Formula, Symmetry, Method, Result
ordered Cs0.75Na0.25O2, No. 121, r2SCAN meta-GGA, electron density of states mass 12 m_e; effective density of conduction states at 300 K 1.1e+21 per cm³; distance to the next conduction band of its spin 0.07 eV; hole mass 38 m_e; hole density of states mass 25 m_e; effective density of valence states at 300 K 3.1e+21 per cm³
CoGaHf, No. 189, r2SCAN meta-GGA, elastic constant (C11) 261 GPa; elastic constant (C12) 94.8 GPa; elastic constant (C13) 124 GPa; elastic constant (C33) 197 GPa; elastic constant (C44) 106 GPa
Cr3Li4Ni3O16Te2, No. 8, r²SCAN+U, plasma frequency 0.96 eV; rms Fermi velocity 1.55 ×10⁵ m/s; resistivity times mean free path 88.4 ×10⁻¹⁶ Ω m²; lowest plasma frequency 0.03 eV; highest plasma frequency 1.24 eV; resistivity times mean free path along best axis 53.9 ×10⁻¹⁶ Ω m²
CHfSnTi, No. 164, r2SCAN meta-GGA, mean Bader charge (Hf) 1.60 e; mean Bader charge (Ti) 1.50 e; mean Bader charge (Sn) -0.92 e; mean Bader charge (C) -2.19 e
aluminum fluoride, No. 65, r2SCAN meta-GGA, elastic constant (C11) 94.4 GPa; elastic constant (C12) 79.3 GPa; elastic constant (C13) 20.7 GPa; elastic constant (C22) 230 GPa; elastic constant (C23) 35.0 GPa; elastic constant (C33) 304 GPa
Ag2AlSrZn, No. 44, r2SCAN meta-GGA, elastic constant (C11) 82.9 GPa; elastic constant (C12) 40.8 GPa; elastic constant (C13) 53.6 GPa; elastic constant (C22) 76.0 GPa; elastic constant (C23) 59.0 GPa; elastic constant (C33) 82.9 GPa
Cu6Mg12Pd, No. 204, r2SCAN meta-GGA, mean Bader basin volume (Mg) 7.6 Å³; mean Bader basin volume (Pd) 59.5 Å³; mean Bader basin volume (Cu) 30.5 Å³
Ba3Pd8Au, R3m, r2SCAN meta-GGA, states at Fermi level with spin-orbit coupling 0.62 per eV per atom
Li5AmO6, C2/m, r2SCAN meta-GGA, other spins edge below the valence band top 0.60 eV; other spins edge above the conduction band bottom 1.17 eV
Fe5Pd, Cmmm, r2SCAN meta-GGA, plasma frequency 6.39 eV; rms Fermi velocity 5.91 ×10⁵ m/s; resistivity times mean free path 9.44 ×10⁻¹⁶ Ω m²; lowest plasma frequency 6.21 eV; highest plasma frequency 6.59 eV; resistivity times mean free path along best axis 7.92 ×10⁻¹⁶ Ω m²
Rb2CeSc2Se6, C2/m, r²SCAN+rVV10, shear modulus 19.2 GPa; Young's modulus 48.5 GPa; Poisson ratio 0.26; density 4.33 g/cm³; hydrostatic bulk modulus 33.9 GPa; universal anisotropy index 0.81
Br7Cs4Np, No. 12, HSE06 hybrid DFT, calculated least direct gap 3.55 eV